crystal; symmetry; system; theory; remark; result
K2Zn6O7; P42/mnm; -2.4% biaxial strain in the (001) plane, other dimensions held; GGA-PBEsol; doubtful; hole effective mass (harmonic mean over directions) 1.125 m_e
rhombohedral AlGaIn₂S₆; R3, no. 146; -; GGA-PBE; -; hole effective mass (harmonic mean over directions) 0.650 m_e
rhombohedral Bi₂MgO₆Ti; R3, no. 146; +0.8% isotropic strain within the (0001) plane; RPBE; doubtful; hole effective mass (harmonic mean over directions) 1.502 m_e
monoclinic Al₂Ga₂O₈Si; C2/m, no. 12; uniaxially strained by +1.6% along [100]; GGA-PBEsol; doubtful; hole effective mass (harmonic mean over directions) 3.040 m_e
trigonal O₈PbSiTi₂; P3m1, no. 156; at 1 GPa; DFT-LDA; doubtful; hole effective mass (harmonic mean over directions) 1.899 m_e
orthorhombic ZnGeN2; Pna21; -2% biaxial strain in the (001) plane; GGA-PBE; -; "hole effective mass (harmonic mean over directions) 0.469 m_e; energy relative to the unstrained structure 11.52 meV per atom; mean in-plane stress (negative in compression) -7.973 GPa"
orthorhombic BaHf₂O₆Pb; Pmm2, no. 25; uniaxial ε_[001] = +2.4%, ε_⊥ = 0; GGA-PBE; doubtful; hole effective mass (harmonic mean over directions) 1.803 m_e
monoclinic O₂SnZn; Cm, no. 8; -; DFT-LDA; doubtful; hole effective mass (harmonic mean over directions) 1.698 m_e